Simulation summary

RbPO3 (P21/c), electrons; r2SCAN with spin–orbit coupling; Seebeck coefficient (1e+18 cm⁻³ doping, 300 K): -400 uV/K; Seebeck coefficient (1e+19 cm⁻³ doping, 300 K): -210 uV/K; Seebeck coefficient (1e+20 cm⁻³ doping, 300 K): -67 uV/K
rhombohedral YMg2Cr3S8 (R-3m); r²SCAN; Y c-axis RMS displacement at 298 K: 0.085 Å; rms thermal displacement of Y atoms normal to the c axis at 298 K: 0.105 Å; Mg c-axis RMS displacement at 298 K: 0.100 Å; rms thermal displacement of Mg atoms normal to the c axis at 298 K: 0.095 Å; Cr c-axis RMS displacement at 298 K: 0.083 Å; rms thermal displacement of Cr atoms normal to the c axis at 298 K: 0.079 Å
C6H4Cl2MnN2 (P21/c); r2SCAN+rVV10; average on-site IFC (Mn): 97 N/m; average on-site IFC (C): 816 N/m; average on-site IFC (N): 633 N/m; average on-site IFC (H): 232 N/m; average on-site IFC (Cl): 64 N/m
rhombohedral Ca3CoScO6 (R-3c); r2SCAN+U; ΔE_hull: 0.0 meV per atom; density ρ: 4.19 g/cm³
monoclinic BaP3 (P21/c), p-type conduction; HSE06 with spin–orbit coupling; Seebeck coefficient (1e+18 cm⁻³ doping, 300 K): 629 uV/K; Seebeck coefficient (1e+19 cm⁻³ doping, 300 K): 432 uV/K; Seebeck coefficient (1e+20 cm⁻³ doping, 300 K): 249 uV/K; Seebeck coefficient (1e+21 cm⁻³ doping, 300 K): 94 uV/K
orthorhombic MgSe2 (Pnnm); r²SCAN; maximum phonon wavenumber: 306 cm^-1; highest zone-center longitudinal optical phonon frequency: 306 cm^-1; phonon band center: 168 cm^-1; Debye temperature from the first moment of the phonon density of states: 322 K; largest phonon band gap: 43 cm^-1; zero-point energy: 31.2 meV per atom
Au3AsS3 (R3c); r²SCAN; low-frequency dielectric constant: 9
monoclinic Cs2S2O3·H2O (C2/m); HSE06; high-frequency dielectric constant: 2.66; RI: 1.63; Δn: 0.069; normal-incidence reflectance below the band gap: 0.057; electronic polarizability αe: 15.6 Å³ per formula unit